compound, symmetry, system, functional, result
CsK2Ag3Sb2, R-3m, on the lattice of RbK2Ag3Sb2, DFT (r2SCAN), mean nearest-neighbour distance 3.088 Å; average nearest-neighbor distance at the 18-coordinate Cs site 4.080 Å
V2B3, Cmcm, "+3% uniaxial strain along [100], other dimensions held", DFT (r2SCAN), mean nearest-neighbour distance 1.950 Å; shortest V nearest-neighbour distance 2.226 Å; distance from vanadium to the furthest atom in its first coordination sphere 2.386 Å
C₃BrN, "P2₁/m, #11", on the lattice of C3ClN, HSE06+D3, mean nearest-neighbour distance 1.299 Å; d_avg (Br site to first-shell neighbours) 1.762 Å
WTi₅N₃, "P3m1, #156", on the lattice of WMo5N3, DFT (r2SCAN), mean nearest-neighbour distance 2.072 Å; average nearest-neighbor distance at the 3-coordinate Ti site 2.063 Å
Tl₂PdHgBr₆, "C2/m, #12", on the lattice of Tl2PdHgCl6, DFT (r2SCAN), mean nearest-neighbour distance 2.617 Å; d_avg (Br site to first-shell neighbours) 2.452 Å
Hf₂VCN₂, "Imm2, #44", on the lattice of Hf2TiCN2, DFT-PBEsol, mean nearest-neighbour distance 2.171 Å; average nearest-neighbor distance at the 6-coordinate V site 2.211 Å
NbZrCN, R3m, on the lattice of VZrCN, DFT (r2SCAN), mean nearest-neighbour distance 2.180 Å; average nearest-neighbor distance at the 6-coordinate Nb site 2.176 Å
La4S2TeSeH4, C2/m, "+1.5% biaxial strain in the (010) plane, other dimensions held", DFT (r2SCAN), mean nearest-neighbour distance 2.632 Å; shortest S nearest-neighbour distance 3.041 Å; distance from sulfur to the furthest atom in its first coordination sphere 3.133 Å
EuAgSeF, "P4/nmm, #129", "+3% uniaxial strain along [110], other dimensions held", DFT-PBEsol, mean nearest-neighbour distance 2.633 Å; shortest Se nearest-neighbour distance 2.768 Å; distance from selenium to the furthest atom in its first coordination sphere 2.768 Å
ZrSi2, Cmcm, "+3% uniaxial strain along [100], other dimensions held", DFT (r2SCAN), mean nearest-neighbour distance 2.600 Å; shortest Si nearest-neighbour distance 2.402 Å; distance from silicon to the furthest atom in its first coordination sphere 3.021 Å
BaAg₂SiS₂Te₂, "C2, #5", "+2.4% biaxial strain in the (001) plane, other dimensions held", hybrid DFT (HSE06), mean nearest-neighbour distance 2.511 Å; shortest Si nearest-neighbour distance 2.119 Å; distance from silicon to the furthest atom in its first coordination sphere 2.119 Å
Au₃GaSb₂, "I4/mmm, #139", on the lattice of Au3InSb2, DFT (r2SCAN), mean nearest-neighbour distance 2.767 Å; average nearest-neighbor distance at the 6-coordinate Ga site 2.859 Å
CaAgSeBr, "R3̄m, #166", on the lattice of CaAgSeI, HSE06+D3, mean nearest-neighbour distance 2.839 Å; average nearest-neighbor distance at the 3-coordinate Br site 2.938 Å
CsTl₂I₃, "P3̄m1, #164", on the lattice of CsK2I3, hybrid DFT (HSE06), mean nearest-neighbour distance 3.643 Å; average nearest-neighbor distance at the 6-coordinate Tl site 3.602 Å
W₃Hg, "Pm3̄n, #223", on the lattice of Ta3Hg, DFT-PBEsol, mean nearest-neighbour distance 2.694 Å; average nearest-neighbor distance at the 14-coordinate W site 3.041 Å
MoNi₂Cu, "P4/mmm, #123", on the lattice of MoPt2Cu, DFT-PBEsol, mean nearest-neighbour distance 2.684 Å; average nearest-neighbor distance at the 12-coordinate Ni site 2.710 Å
Ti₃PtN, "Pm3̄m, #221", on the lattice of Cr3PtN, DFT (r2SCAN), mean nearest-neighbour distance 2.061 Å; average nearest-neighbor distance at the 2-coordinate Ti site 1.904 Å
Ga2Se2Te, R-3m, "+1% biaxial strain in the (0001) plane, other dimensions held", r2SCAN+rVV10, mean nearest-neighbour distance 2.602 Å; shortest Te nearest-neighbour distance 2.978 Å; distance from tellurium to the furthest atom in its first coordination sphere 2.978 Å
TaNb3, Cmcm, on the lattice of TaW3, DFT (r2SCAN), mean nearest-neighbour distance 2.757 Å; average nearest-neighbor distance at the 8-coordinate Nb site 2.766 Å
Sc₂Si₃, "Imm2, #44", on the lattice of Y2Si3, DFT (r2SCAN), mean nearest-neighbour distance 2.588 Å; d_avg (Sc site to first-shell neighbours) 3.014 Å
In₂PbCl₆, "R3, #146", on the lattice of In2PbBr6, DFT (r2SCAN), mean nearest-neighbour distance 2.653 Å; d_avg (Cl site to first-shell neighbours) 2.794 Å
Mg₂Cd₃S₄Se, "Imm2, #44", "+1.5% biaxial strain in the (001) plane, other dimensions held", DFT (r2SCAN), mean nearest-neighbour distance 2.531 Å; shortest Se nearest-neighbour distance 2.583 Å; distance from selenium to the furthest atom in its first coordination sphere 2.658 Å
ZnTiO₃, "Cmc2₁, #36", "+3% uniaxial strain along [010], other dimensions held", DFT (r2SCAN), mean nearest-neighbour distance 1.896 Å; shortest O nearest-neighbour distance 1.848 Å; distance from oxygen to the furthest atom in its first coordination sphere 2.203 Å
LaPt₄Zn₂, "I4/mmm, #139", on the lattice of LaNi4Zn2, DFT (r2SCAN), mean nearest-neighbour distance 2.562 Å; average nearest-neighbor distance at the 11-coordinate Pt site 2.690 Å